PBEsol gives rhombohedral NiAgAl3 (space group R3m) a frequency of the lowest Γ-point optical mode (negative values denote imaginary frequencies) of 75.43 cm^-1.
Stillinger-Weber (force field) gives tetragonal ordered Cd0.2Hg0.4Zn0.4Se (space group I-4m2) a frequency of the lowest Γ-point optical mode (negative values denote imaginary frequencies) of 40.36 cm^-1.
PET-OMat-S (machine-learned potential) predicts that SrVZnF6 (space group P312) has a frequency of the lowest Γ-point optical mode (negative values denote imaginary frequencies) of 102.7 cm^-1.
PET-OMat-S (machine-learned potential) gives Mg4Au3Ga (space group P4/mmm) a frequency of the lowest Γ-point optical mode (negative values denote imaginary frequencies) of 44.45 cm^-1.
Stillinger-Weber (force field) gives monoclinic ordered ZnS0.4Se0.2Te0.4 (space group Cm) a frequency of the lowest Γ-point optical mode (negative values denote imaginary frequencies) of 74.99 cm^-1.
PBEsol predicts that monoclinic Pd5Te (space group C2/m) has a frequency of the lowest Γ-point optical mode (negative values denote imaginary frequencies) of 61.19 cm^-1.
PBEsol gives tetragonal Ti5Ru3 (space group P4/mmm) a frequency of the lowest Γ-point optical mode (negative values denote imaginary frequencies) of 86.00 cm^-1.
PBEsol gives tetragonal Ti3TaMn2 (space group P4/mmm) a frequency of the lowest Γ-point optical mode (negative values denote imaginary frequencies) of 57.88 cm^-1.
PBEsol predicts that tetragonal Sr2MnO3F (space group P4/nmm) (remark: not the ground state) has a frequency of the lowest Γ-point optical mode (negative values denote imaginary frequencies) of 54.09 cm^-1.
MACE-MPA-0 (machine-learned potential) predicts that tetragonal Nb3Ni2 (space group I4/mmm) has a frequency of the lowest Γ-point optical mode (negative values denote imaginary frequencies) of 106.6 cm^-1.
PET-OMAD-S (machine-learned potential) predicts that rhombohedral Ba2PtGa (space group R3m) has a frequency of the lowest Γ-point optical mode (negative values denote imaginary frequencies) of 47.78 cm^-1.
SevenNet-l3i5 (machine-learned potential) predicts that orthorhombic Ag2Au2AsF (space group Fdd2) has a frequency of the lowest Γ-point optical mode (negative values denote imaginary frequencies) of -124.8 cm^-1.
PBEsol gives tetragonal AgCuHgSiS4 (space group I-4) a frequency of the lowest Γ-point optical mode (negative values denote imaginary frequencies) of 32.79 cm^-1.
PET-OMat-S (machine-learned potential) predicts that monoclinic LaScNiS3 (space group P2_1/m) has a frequency of the lowest Γ-point optical mode (negative values denote imaginary frequencies) of 71.75 cm^-1.
PBEsol predicts that tetragonal FePt4Pd (space group P4/mmm) has a frequency of the lowest Γ-point optical mode (negative values denote imaginary frequencies) of 58.14 cm^-1.
PET-MAD-S 1.6 (machine-learned potential) gives hexagonal CaAuSb (space group P6_3mc) a frequency of the lowest Γ-point optical mode (negative values denote imaginary frequencies) of 44.59 cm^-1.
PBEsol gives tetragonal ordered SnS0.2Se0.8 (space group I4/mmm) a frequency of the lowest Γ-point optical mode (negative values denote imaginary frequencies) of -41.39 cm^-1.
PBEsol predicts that Ti3CN2 (space group Cmcm) has a frequency of the lowest Γ-point optical mode (negative values denote imaginary frequencies) of 249.4 cm^-1.
PET-MAD-S 1.6 (machine-learned potential) gives Pt2GaSi (space group P21/m) a frequency of the lowest Γ-point optical mode (negative values denote imaginary frequencies) of 61.69 cm^-1.
SevenNet-l3i5 (machine-learned potential) gives orthorhombic Zr2Ni2In (space group Cmmm) a frequency of the lowest Γ-point optical mode (negative values denote imaginary frequencies) of 77.04 cm^-1.
r2SCAN predicts that rhombohedral Fe4CoGa2 (space group R-3m) (remark: doubtful) has a frequency of the lowest Γ-point optical mode (negative values denote imaginary frequencies) of 134.6 cm^-1.
MACE-MPA-0 (machine-learned potential) gives monoclinic Sn5S6 (space group C2/m) a frequency of the lowest Γ-point optical mode (negative values denote imaginary frequencies) of 29.69 cm^-1.
PBEsol gives rhombohedral SrLaAsS (space group R3m) a frequency of the lowest Γ-point optical mode (negative values denote imaginary frequencies) of 98.84 cm^-1.
SevenNet-l3i5 (machine-learned potential) gives monoclinic Sr2Ni2Sn2N (space group C2/m) a frequency of the lowest Γ-point optical mode (negative values denote imaginary frequencies) of 72.54 cm^-1.